O vacancy with added 2 H near the interface of SiO2 on the polar faces of 4H-SiC (model 3), 0.8 Å deep in amorphous SiO2 measured from interface 1, SiO2 on the (0001) Si face of 4H-SiC
functional: HSE
remark: one site in one model
net spin moment (charge state +2): 0.00 μB

Zn on Ga's site with added H near the interface of Al2O3 on GaN(0001), distance from interface 1 3.4 Å, within GaN, (0001) Ga-face in contact with Al2O3
functional: HSE
remark: one site in one model
net spin moment (charge state 0): 0.00 μB

P-on-Se substitutional defect in suspended monolayer 2H-WSe2 subjected to 4% equibiaxial tension
functional: HSE
remark: such sites, shapes and spins missed their lab check
net spin moment (charge -1): 0.0 μB
distance from the P atom to its nearest neighbour, W (charge -1): 2.46 Å
Bader charge of the P atom (charge -1): -0.64 e

O-site N with added H close to the a-Al2O3/a-InGaZnO4 interface, depth in a-InGaZnO4 = 6.5 Å, relative to interface 1
functional: HSE
remark: one site in one model; the passivant doesn't stay bonded at the defect; its depth differs with its charge
net spin moment (charge state +5): 1 μB
largest Hirshfeld spin of one atom, on N (charge state +5): 0.52 μB